atomic Cl adsorbed on Si-terminated C54-TiSi2(111); detailed balance with unit sticking on rev-vdW-DF2 (remark: this method missed its lab check on binding energies); log10 of the desorption rate constant in s⁻¹ at 200 °C -20.5; log10 of the desorption rate constant in s⁻¹ at 300 °C -14.5; log10 of the desorption rate constant in s⁻¹ at 400 °C -10.3